Calculated properties

Cs$_{2}$K$_{3}$NaH$_{4}$F$_{2}$ [C2] / r²SCAN (remark: without LO-TO splitting) / maximum zone-center phonon frequency (no LO-TO splitting): 894 cm^-1
Ca$_{2}$MgN$_{6}$C$_{6}$O$_{6}$ [R-3] / HSE / lowest zone-center optical phonon frequency (negative if imaginary): 115.0 cm^-1